First-principles data

[PBE0-D3(BJ)//ωB97X-D3(BJ)] gaseous VO(OiPr)2⁻, triplet, anion of: diisopropoxooxovanadium (remark: the singlet is spin-contaminated, so the true gap may differ much): singlet energy relative to the triplet (without ZPE) = 0.24 eV
[hybrid DFT (HSE06)] monoclinic (P21/c) Hf0.5Zr0.5O2 with Sb on 12.5% of the cation sites and compensating vacancies on 3.12% of the O sites, stress-free, one quasi-random Hf14Zr14Sb4O62 cell (remark: not checked against measurements): theoretical bandgap (counting any defect levels) = 3.30 eV
[rev-vdW-DF2] reaction CHCHCHO* + O* → CHCHCO* + OH* on the Cu(111) surface (remark: not checked against measurements): energy of reaction with all species adsorbed separately = -0.07 eV
[r2SCAN+rVV10] In-doped wurtzite GaN with In on 33.3% of cation sites, zero pressure, one Ga₃₂In₁₆N₄₈ SQS: density = 6.520 g/cm^3, effective frequency of polar phonons polarized perpendicular to c = 517 cm^-1, ω_eff,∥ of the polar phonons (∥ c) = 494 cm^-1
[RPBE on rescaled rev-vdW-DF2 geometries] single Cu-for-Si substitution 5.0 Å under the mixed Ni–Si termination of NiSi(010), indexed with b < a < c (remark: the same calculation in rev-vdW-DF2 missed its lab check on pure metals): E_f(Cu_Si) with respect to solid Cu and Si = 1.18 eV
[DFT (r2SCAN)] a-InGaZnO₄ at a low density of 5.53 g/cm³, O atom (bonded to 2 In and 3 Zn; 3.34 Å from the defect) at interstitial H (charge +1; as a hydroxyl; nearest metals Ga at 2.4 Å, Ga at 2.6 Å, Zn at 2.6 Å, Zn at 2.9 Å and Ga at 3.0 Å) (remark: such values missed their lab check; a learned potential made the glass): oxygen-17 quadrupolar coupling C_Q = -1.32 MHz, quadrupole asymmetry parameter η = 0.81
[r2SCAN+rVV10] hydroxylated (1̄11) surface of monoclinic HfO₂ with 2.3 terminal and 2.3 bridging OH groups per nm², N atom (in FN; bonded to F, and to O of the surface) of reacted NF3 (split into FN (on O) and 2 × F (on Hf)), θ = 0.76 nm⁻² (remark: other products may be lower): d(N–F) = 1.47 Å, nitrogen–oxygen bond distance to the surface = 1.15 Å, vertical distance above the highest heavy atom of the adsorbate-free surface = 1.3 Å
[r2SCAN-D4//ωB97X-D3(BJ)] gas-phase dissociative ionization e⁻ + GeCl3(OSiMe3) → GeCl2(OSiMe3) + Cl⁺ + 2 e⁻ (remark: not checked against measurements): thermochemical onset at 0 K = 16.84 eV
[DFT (PBEsol)] 4H-SiC (space group P63mc), Pd migration by the interstitial mechanism, path: the lowest for long-range travel within one plane, charge 0 (remark: a rival form or path lies close; not checked against measurements): lowest principal value of the migration dipole tensor, P_saddle − ⟨P_ground⟩ with the ground state averaged over its orientations (positive when it dilates the lattice) = -9.4 eV, ΔP_2 (ΔP_1 ≤ ΔP_2 ≤ ΔP_3), principal values of the saddle-point elastic dipole minus the orientation-averaged ground-state dipole, positive = expansive = 6.1 eV, ΔP_max, largest principal elastic dipole of the transition state after subtracting the orientation-averaged ground-state dipole (positive for dilatation of the crystal) = 14.1 eV
[HSE06-D3(BJ)//r2SCAN+rVV10] Si(100)-(2×1) with Cl-Si-Si-Cl surface dimers (one Cl per dimer atom), reaction SiH4 → SiH3* + H* (opening one of the surface's Si-Si bonds), cell footprint 1.18 nm² (remark: r2SCAN+rVV10 missed its lab check on barriers): surface reaction barrier starting from the adsorbed state = 2.22 eV, apparent barrier (transition state vs. separated reactants) = 2.06 eV
[rev-vdW-DF2] Al(CH3CH(CH2)CH3)2I adsorbed on Al-terminated γ-TiAl(110) (remark: this method missed its lab check; some starts fell apart, so it may be short-lived): E_ad (negative = bound) = -1.55 eV, formation energy referenced to solid Al and gas-phase CH₄, HI and H₂ = 2.56 eV
[B2GP-PLYP-D3(BJ)//ωB97X-D3(BJ)] F⁻ production by DEA to gas-phase IrHF₃ with IrHF₂ as the neutral fragment (remark: not checked against measurements): thermochemical onset at 0 K = -0.58 eV
[r2SCAN + spin-orbit coupling] YBi₂Cu₂O₄Se₂ (space group I4/mmm), relaxed using the r2SCAN functional: average Fermi velocity = 3.38 ×10⁵ m/s
[DFT (PBEsol)] polar orthorhombic (Pca21) Hf0.5Zr0.5O2 with Sc on 6.25% of the cation sites and compensating vacancies on 1.56% of the O sites, (001) film at +3% biaxial strain, one quasi-random Hf15Zr15Sc2O63 cell (remark: not checked against measurements): mean strain-clamped static permittivity, electronic plus ionic = 28.1, static dielectric constant normal to the film at fixed strain = 28.5, tr(ε_∞)/3 = 5.26, low-frequency dielectric constant along [100], the long axis, at constant strain = 22.9, static dielectric tensor component ε_22 at constant strain = 33.0, static dielectric constant along the polar c axis at fixed strain = 28.5
[DFT (r2SCAN)] vanadium disilicide (space group P6₂22), freestanding 0.84-nm-thick (0001)-oriented thin film, 4-atomic-layer-thick film (remark: magnetic here, unlike the bulk, perhaps spuriously): Fermi-level DOS per atom = 0.331 states/(eV atom)
[DFT (r2SCAN)] interstitial Ga in organosilicate glass (SiCOH) where methyl groups number one-third of the Si atoms, q = +1, cell-to-cell mean (remark: not checked against measurements; the glass is a bond-switching model): migration energy barrier to a distance of 10 Å, referenced to the lowest site = 0.51 eV